Simulation summary

Formula, Symmetry, Case, Functional, Remark, Result
CuMoFe2Pt4, P4/mmm, (001)-plane biaxial strain: +1.5%, HSE06, -, N(E) within ~0.2 eV of EF 0.407 states/eV per atom; spin polarization near the Fermi level -21.07 %; highest spin moment of any atom 3.555 Bohr magnetons; E_strain 7.277 meV atom⁻¹; half-trace of the in-plane stress tensor (compression negative) 4.903 GPa
Sc2InAlN4, P4mm, -, r2SCAN, -, CBM effective mass 0.31 m_e
Ti3Si2O, C2/m, -, PBEsol, -, V/N 13.5 A^3/atom
Sr4GeSeBr2, P2/m, -, PET-OMAD-S (machine-learned potential), -, formation energy -1.56 eV atom⁻¹
MgZnS2, P-4m2, (001)-plane biaxial strain: -0.75%, HSE06, -, calculated minimum direct energy gap 3.802 eV; E_strain 0.627 meV atom⁻¹; half-trace of the in-plane stress tensor (compression negative) -0.565 GPa
Hf2CrSi2, C2/m, -, PBEsol, -, V/N 15.8 A^3/atom
Sr3Fe2SnSe9, P-3m1, -, HSE06, -, calculated Eg 0.00 eV
PdCo2RhO6, R3, R3 atomic arrangement with 25% mixed pairs, PBEsol, doubtful, total energy with respect to the R3 configuration with 100% unlike-atom pairs -4.689 meV atom⁻¹
Sc4BiSe3, Pmmm, +2.4% uniaxial strain along [010], LAK, -, N(E) within ~0.2 eV of EF 0.568 states/eV per atom
double perovskite Sr2AlTaO6, Fm-3m, +0.5% biaxial strain in the (110) plane, r2SCAN0, -, calculated Eg 6.19 eV
TiMoCo3Pt3, P-4m2, using the TiMoCo3Al3 cell parameters, TM, -, magnetic moment 0.39 μB/atom
Ba2VInAl2S8, P-42m, -, HSE06, -, bulk modulus B 32 GPa